Simulation summary

| Crystal | Symmetry | Case | Method | Remark | Result |
|---|---|---|---|---|---|
| Ir₃Ru₃W₂ | Pm | - | r²SCAN+D3(BJ)-ATM | - | DOS within ~0.4 eV of EF 0.502 states/eV per atom |
| CdZnZr₄Mg₄ | Cmmm | - | MACE-MPA-0 (machine-learned potential) | - | polycrystalline shear wave velocity 2.375 km/s; Debye temperature ΘD from the average sound velocity 285.2 K |
| NbHf₂Te₆ | C2/m | - | r²SCAN+D3(BJ) | - | cell volume per atom 30.0 Å^3/atom |
| GaAgAu₅ | P4/mmm | v_Au⁰ (12-fold site), simulation box of 28 atoms | DFT (LDA) | - | DOS within ~0.4 eV of EF 0.310 states/eV per atom |
| Al₂Rh₆B | Fm3̄m | - | r²SCAN+SOC | - | DOS within ~0.2 eV of EF 0.663 states/eV per atom |
| TaNi5 | C2/m | (100) surface, 11.4 Å film | DFT (r2SCAN) | - | mean nearest-neighbour (NN) spacing 2.473 Å; vertical distance between the film's topmost and bottommost nuclei 10.03 Å; min. internuclear distance 2.455 Å |
| (100) SnGa₆ surface | P4/nbm | d_slab = 8.6 Å | WC | doubtful | DOS within ~0.2 eV of EF 0.392 states/eV per atom |
| Mn₅V₄Nb | P4/mmm | - | hybrid DFT (HSE06) | - | DOS within ~0.2 eV of EF 0.184 states/eV per atom |